Task: estimate the PBEsol on r2SCAN geometries result for the growth-type intrinsic stacking fault (I1) on (0001) in aluminum nitride (P63mc) (εxx = εyy = +2%, with x and y in the plane) (remark: not checked against measurements).
Answer: fault energy per unit area 132 mJ/m²

Q: What does ωB97X-D3(BJ) give for gaseous GeH2(iPr) (name: dihydrido(isopropyl)germanium)?
A: The zero-point vibrational energy is 2.946 eV.

Task: estimate the transition-state theory on optB88-vdW//r2SCAN+rVV10 result for the reaction O-H* + Ru(tmm)(CO)3 → O-Ru(CO)3(tmm·H)* (Ru(tmm)(CO)3 = tricarbonyl(trimethylenemethane)ruthenium) at a full inhibitor layer of butylphosphonic acid (bound by BuPO3H2 + OH* → PC4H10O3* + H2O; 3.4 per nm²) on amorphous SiO2 with 4.1 OH per nm² (1.45 nm² cell, gas at 10 Pa) (remark: not checked against measurements; a structure isn't fully relaxed; from a constrained structure, not a true saddle; one patch of a glass that a learned potential made; the slab has a lower form; with estimated vibrations).
Answer: base-10 logarithm of the unimolecular rate constant from the adsorbed state in s⁻¹ at 250 °C -21.2

Q: What does HSE06 give for a V_Si center in zinc-blende SiGe (an ordered alloy, charge -2, spin 1, about C3v symmetry, nucleus: Si with 4 Ge at 2.40 to 2.44 Å, 4.45 Å from the atom with the most spin, mean of 3 alike) (remark: the ground state is unsure)?
A: The atomic spin population (Voronoi partitioning) is 0.013 electrons, the s-orbital spin population in the atom's PAW sphere is 0.001 electrons and the integrated p spin density inside the atomic PAW sphere is 0.007 electrons.